With r2SCAN, we obtain for Hf3WAl8 (R3m) an a of 5.179 Å and a cell parameter along the c axis of 25.41 Å. With r2SCAN, we obtain for a substitutional Nb impurity at the Mo site in TiMoN2 (P63/mmc) (site fraction 1/8) an a of 2.871 Å, a cell parameter along the c axis of 11.11 Å, an average distance from the impurity site to the 6 nearest atoms of 2.167 Å and a change in average atomic volume of 0.633 %.